We ran SG4 on a tetragonal BaPd₂Ag₄(100) slab in I4/mmm, no. 139 (t_film = 10.5 Å) (remark: doubtful: it includes the strain energy of another functional's geometry) and found that its γ_surf is 0.90 J/m^2. We ran LDA on an orthorhombic CaInClBr₂(110) slab in Cmcm, no. 63 (t_film = 12.2 Å) (remark: doubtful: it includes the strain energy of another functional's geometry) and found that its γ_surf is 0.34 J/m^2. When the (11-20) surface of BaRuPtO6 in P312 (7.9 Å film) is calculated with PBEsol, the γ_surf is 0.88 J/m^2. When a cubic HfIrCuAl(110) slab in F-43m, no. 216 (t_film = 6.6 Å) is calculated with HSE06 (remark: doubtful: it includes the strain energy of another functional's geometry), the γ_surf is 1.79 J/m^2. When the (11-20) surface of PtCu2 in P-3m1 (4.0 Å film) is calculated with r2SCAN, the γ_surf is 2.00 J/m^2. We ran r2SCAN+D3(BJ)-ATM on a monoclinic CuBiO₃(001) slab in P2₁/c, no. 14 (t_film = 4.2 Å) and found that its γ_surf is 0.49 J/m^2. When a trigonal CuSnSb(11-20) slab in P3m1, no. 156 (t_film = 6.1 Å) is calculated with LDA (remark: doubtful: it includes the strain energy of another functional's geometry), the γ_surf is 0.70 J/m^2. When the (010) surface of Ag2Se in Pnma (9.6 Å film) is calculated with PBEsol+D3(BJ) (remark: doubtful: it includes the strain energy of another functional's geometry), the γ_surf is 0.64 J/m^2. We ran r2SCAN on the (11-20) surface of HgBiAs in P3m1 (10.2 Å film) and found that its γ_surf is 0.23 J/m^2. When an orthorhombic AgCu₅(100) slab in Cmmm, no. 65 (t_film = 10.9 Å) is calculated with EAM (force field), the γ_surf is 1.22 J/m^2. When a tetragonal MoCo₂Ni(100) slab in I-4m2, no. 119 (t_film = 5.3 Å) is calculated with PBEsol, the γ_surf is 3.21 J/m^2. We ran PBEsol on a tetragonal Ti₂Ni₂AlBi(110) slab in I-42d, no. 122 (t_film = 4.1 Å) and found that its γ_surf is 1.75 J/m^2. When a rhombohedral BeCd₃S₂Te₂(11-20) slab in R3m, no. 160 (t_film = 4.2 Å) is calculated with r2SCAN, the γ_surf is 0.25 J/m^2. We ran HSE06 on the (100) surface of SrAuIn in Pnma (15.3 Å film) (remark: doubtful: it includes the strain energy of another functional's geometry) and found that its γ_surf is 0.82 J/m^2. We ran HSE06 on the (11-20) surface of KGeVCl6 in P312 (9.8 Å film) and found that its γ_surf is 0.11 J/m^2. We ran MEAM (force field) on an orthorhombic Fe₃Al₂(100) slab in Fdd2, no. 43 (t_film = 8.6 Å) (remark: doubtful: the cells may differ in a second way, such as a distortion that only some of them made, so their differences needn't come from the stated change) and found that its γ_surf is 1.61 J/m^2.